First-principles data

Cu4 S16 Zr7 (R3m), S vacancy, 9b (0.17 0.83 0.02), allowed μ_i giving the lowest defect E_form
functional: r²SCAN with HSE06 band edges
remark: further charges may be stable
formation energy (charge +2, Fermi level at VBM): -0.36 eV
formation energy (charge +1, Fermi level at VBM): 0.70 eV
formation energy (charge 0, Fermi level at VBM): 1.78 eV

ordered CaSe₀.₂S₀.₈ (C2/m), Ca vacancy, Wyckoff position 2a at (0, 0, 0), chemical potentials most favourable to the defect
functional: r²SCAN with HSE06 band edges
formation energy (charge +2, Fermi level at VBM): 2.42 eV
formation energy (charge -1, Fermi level at VBM): 3.61 eV
formation energy (charge -2, Fermi level at VBM): 4.30 eV

CaGe2O5 (P-1), Ca on Ge's site, site 1a at 0 0 0, in the growth that favours it most
functional: r²SCAN with HSE06 band edges
formation energy (charge -1, Fermi level at VBM): 6.02 eV
formation energy (charge -2, Fermi level at VBM): 8.13 eV

hexagonal InGaO₃ (P6₃/mmc), Ga vacancy, at the allowed chemical potentials that minimize its formation energy
functional: r²SCAN with HSE06 band edges
formation energy (charge +3, Fermi level at VBM): 3.28 eV
formation energy (charge +2, Fermi level at VBM): 4.04 eV
formation energy (charge +1, Fermi level at VBM): 4.82 eV
formation energy (charge 0, Fermi level at VBM): 6.41 eV
formation energy (charge -1, Fermi level at VBM): 8.05 eV
formation energy (charge -2, Fermi level at VBM): 9.92 eV